First-principles data

We ran DFT (r2SCAN) on NiPd4Se8 (space group #166) and found that its mean Bader charge (Ni) is 0.59 e, its mean Bader charge (Pd) is 0.33 e and its mean Bader charge (Se) is -0.24 e.
When Zr4Co3Ir (space group #47) is calculated with DFT (r2SCAN), the mean Bader charge (Zr) is 1.44 e, the mean Bader charge (Co) is -1.22 e and the mean Bader charge (Ir) is -2.10 e.
We ran DFT (r2SCAN) on AgGa7Al3 (space group P3m1) and found that its mean Bader charge (Ag) is -0.67 e, its mean Bader charge (Ga) is -0.34 e and its mean Bader charge (Al) is 1.02 e.
We ran DFT (r2SCAN) on YZn8 (space group #139) and found that its mean Bader charge (Y) is 1.48 e and its mean Bader charge (Zn) is -0.18 e.
We ran r2SCAN+rVV10 on Ba2NiIr (space group R3m) and found that its mean Bader charge (Ba) is 0.86 e, its mean Bader charge (Ni) is -0.38 e and its mean Bader charge (Ir) is -1.31 e.
We ran DFT (r2SCAN) on A15 Nb3Pb (space group #223) and found that its mean Bader charge (Nb) is 0.34 e and its mean Bader charge (Pb) is -1.01 e.
We ran r2SCAN+rVV10 on C18H16FNO2S2 (space group #2) and found that its mean Bader charge (C) is 0.05 e, its mean Bader charge (H) is 0.07 e, its mean Bader charge (O) is -1.38 e, its mean Bader charge (N) is -1.28 e, its mean Bader charge (S) is 1.41 e and its mean Bader charge (F) is -0.70 e.
When Rb2Mg2InBr7 (space group #139) is calculated with r2SCAN+rVV10, the mean Bader charge (Rb) is 0.86 e, the mean Bader charge (Mg) is 1.72 e, the mean Bader charge (In) is 0.80 e and the mean Bader charge (Br) is -0.85 e.
When Sc2Mg5In (space group Amm2) is calculated with DFT (r2SCAN), the mean Bader charge (In) is -2.81 e.
We ran r2SCAN+rVV10 on Fr6ICl5 (space group #12) and found that its mean Bader charge (Fr) is 0.86 e, its mean Bader charge (I) is -0.80 e and its mean Bader charge (Cl) is -0.87 e.
We ran DFT (r2SCAN) on V3C (space group #59) and found that its mean Bader charge (V) is 0.63 e and its mean Bader charge (C) is -1.89 e.
We ran DFT (r2SCAN) on W3Al (space group #65) and found that its mean Bader charge (W) is -0.41 e and its mean Bader charge (Al) is 1.23 e.
When Li2BeGeO4 (space group #82) is calculated with DFT (r2SCAN), the mean Bader charge (Li) is 0.89 e, the mean Bader charge (Be) is 1.76 e, the mean Bader charge (Ge) is 2.42 e and the mean Bader charge (O) is -1.49 e.
We ran DFT (r2SCAN) on Ni3P2 (space group #12) and found that its mean Bader charge (Ni) is 0.21 e and its mean Bader charge (P) is -0.31 e.
When GeNb2Se6 (space group C2/m) is calculated with r2SCAN+rVV10, the mean Bader charge (Ge) is 0.53 e, the mean Bader charge (Nb) is 1.66 e and the mean Bader charge (Se) is -0.64 e.
When Zr2SbS (space group R3m) is calculated with DFT (r2SCAN), the mean Bader charge (Zr) is 1.51 e, the mean Bader charge (Sb) is -1.25 e and the mean Bader charge (S) is -1.76 e.
We ran DFT (r2SCAN) on Ti2CrRh (space group P4/mmm) and found that its mean Bader charge (Ti) is 1.22 e, its mean Bader charge (Cr) is -0.57 e and its mean Bader charge (Rh) is -1.88 e.
We ran r2SCAN+rVV10 on Rb2Cd2PdBr8 (space group #12) and found that its mean Bader charge (Rb) is 0.85 e, its mean Bader charge (Cd) is 1.08 e, its mean Bader charge (Pd) is 0.44 e and its mean Bader charge (Br) is -0.54 e.
We ran DFT (r2SCAN) on Ag2ZnIn2S5 (space group #8) and found that its mean Bader charge (Ag) is 0.42 e, its mean Bader charge (Zn) is 0.97 e, its mean Bader charge (In) is 1.35 e and its mean Bader charge (S) is -0.90 e.
We ran DFT (r2SCAN) on Sr2PdCu3Sn4 (space group P-4m2) and found that its mean Bader charge (Sr) is 1.40 e, its mean Bader charge (Pd) is -0.83 e, its mean Bader charge (Cu) is -0.41 e and its mean Bader charge (Sn) is -0.19 e.
When BaLa3In4 (space group #51) is calculated with DFT (r2SCAN), the mean Bader charge (Ba) is 1.05 e, the mean Bader charge (La) is 1.17 e and the mean Bader charge (In) is -1.14 e.
When Ca2Pt2InGe3 (space group #8) is calculated with DFT (r2SCAN), the mean Bader charge (Ca) is 1.39 e, the mean Bader charge (Pt) is -1.32 e, the mean Bader charge (In) is 0.20 e and the mean Bader charge (Ge) is -0.11 e.
We ran DFT (r2SCAN) on Y2NiAl2 (space group #71) and found that its mean Bader charge (Y) is 1.48 e, its mean Bader charge (Ni) is -2.39 e and its mean Bader charge (Al) is -0.29 e.
When Co3Ir (space group #187) is calculated with DFT (r2SCAN), the mean Bader charge (Co) is 0.13 e and the mean Bader charge (Ir) is -0.40 e.
When ScMg2In3 (space group #2) is calculated with DFT (r2SCAN), the mean Bader charge (Sc) is 1.33 e, the mean Bader charge (Mg) is 1.26 e and the mean Bader charge (In) is -1.28 e.
We ran DFT (r2SCAN) on ScFe2NiC (space group P4/mmm) and found that its mean Bader charge (Sc) is 1.52 e, its mean Bader charge (Fe) is 0.07 e, its mean Bader charge (Ni) is -0.25 e and its mean Bader charge (C) is -1.41 e.
We ran r2SCAN+rVV10 on AgInTeSe (space group #24) and found that its mean Bader charge (Ag) is 0.24 e, its mean Bader charge (In) is 0.98 e, its mean Bader charge (Te) is -0.48 e and its mean Bader charge (Se) is -0.74 e.
When C10H11BrN3O3Re (space group #2) is calculated with r2SCAN+rVV10, the mean Bader charge (Re) is 1.52 e, the mean Bader charge (C) is 0.47 e, the mean Bader charge (O) is -1.21 e, the mean Bader charge (N) is -1.04 e, the mean Bader charge (H) is 0.11 e and the mean Bader charge (Br) is -0.62 e.
We ran r2SCAN+rVV10 on C18H30Ag6N4O18S2 (space group #2) and found that its mean Bader charge (Ag) is 0.61 e, its mean Bader charge (C) is 0.42 e, its mean Bader charge (O) is -1.29 e, its mean Bader charge (N) is -1.10 e, its mean Bader charge (H) is 0.32 e and its mean Bader charge (S) is 3.38 e.
We ran r2SCAN+U on PbCuNiF6 (space group #15) and found that its mean Bader charge (Pb) is 1.67 e, its mean Bader charge (Cu) is 1.45 e, its mean Bader charge (Ni) is 1.49 e and its mean Bader charge (F) is -0.77 e.
We ran r2SCAN+rVV10 on K2CdHfTe4 (space group #10) and found that its mean Bader charge (K) is 0.78 e, its mean Bader charge (Cd) is 0.71 e, its mean Bader charge (Hf) is 1.91 e and its mean Bader charge (Te) is -1.05 e.
We ran DFT (r2SCAN) on KUSiO5(OH) (space group #4) and found that its mean Bader charge (K) is 0.90 e, its mean Bader charge (U) is 3.09 e, its mean Bader charge (H) is 0.63 e, its mean Bader charge (Si) is 3.31 e and its mean Bader charge (O) is -1.32 e.